Simulation summary

Task: estimate the PBEsol result for SrRh2Al2 (P4/nmm).
Answer: elastic tensor component C33 134.8 GPa, elastic tensor component C44 37.41 GPa, ν_VRH 0.342, longitudinal sound velocity v_l (polycrystalline) 4.935 km/s, transverse sound velocity v_t of the polycrystalline aggregate 2.419 km/s and Debye temperature from elastic constants 304.9 K

Q: What does PBEsol give for Ca2LaGa6 (P6/mmm, No. 191)?
A: The elastic tensor component C33 is 63.08 GPa, the elastic tensor component C44 is 39.55 GPa, the ν_VRH is 0.218, the longitudinal sound velocity v_l (polycrystalline) is 4.611 km/s, the transverse sound velocity v_t of the polycrystalline aggregate is 2.769 km/s and the Debye temperature from elastic constants is 322.8 K.

Task: estimate the PBEsol result for Sc4FeAl3 (P4/mmm, No. 123).
Answer: elastic tensor component C33 105.5 GPa, elastic tensor component C44 78.50 GPa, ν_VRH 0.256, longitudinal sound velocity v_l (polycrystalline) 6.628 km/s, transverse sound velocity v_t of the polycrystalline aggregate 3.796 km/s and Debye temperature from elastic constants 481.9 K

Q: What does PBEsol give for Au2Cu2SnSb (I4mm, No. 107)?
A: The elastic tensor component C33 is 166.2 GPa, the elastic tensor component C44 is 29.80 GPa, the ν_VRH is 0.372, the longitudinal sound velocity v_l (polycrystalline) is 3.583 km/s, the transverse sound velocity v_t of the polycrystalline aggregate is 1.619 km/s and the Debye temperature from elastic constants is 207.3 K.

Q: What does PBEsol give for ordered TaW0.5Mo0.5P2 (P-6m2, No. 187)?
A: The elastic tensor component C33 is 473.7 GPa, the elastic tensor component C44 is 206.4 GPa, the ν_VRH is 0.247, the longitudinal sound velocity v_l (polycrystalline) is 6.230 km/s, the transverse sound velocity v_t of the polycrystalline aggregate is 3.611 km/s and the Debye temperature from elastic constants is 485.9 K.

Task: estimate the PBEsol result for Pd2NiSn4 (R-3m, No. 166).
Answer: elastic tensor component C33 172.3 GPa, elastic tensor component C44 52.72 GPa, ν_VRH 0.346, longitudinal sound velocity v_l (polycrystalline) 4.215 km/s, transverse sound velocity v_t of the polycrystalline aggregate 2.046 km/s and Debye temperature from elastic constants 252.6 K

Task: estimate the PBEsol result for La2Zn3Al6 (P-62m, No. 189).
Answer: elastic tensor component C33 152.8 GPa, elastic tensor component C44 57.84 GPa, ν_VRH 0.188, longitudinal sound velocity v_l (polycrystalline) 5.758 km/s, transverse sound velocity v_t of the polycrystalline aggregate 3.570 km/s and Debye temperature from elastic constants 433.6 K

Q: What does PBEsol give for CuTiGe (I4/mmm, No. 139)?
A: The elastic tensor component C33 is 289.0 GPa, the elastic tensor component C44 is 68.63 GPa, the ν_VRH is 0.268, the longitudinal sound velocity v_l (polycrystalline) is 6.007 km/s, the transverse sound velocity v_t of the polycrystalline aggregate is 3.382 km/s and the Debye temperature from elastic constants is 462.9 K.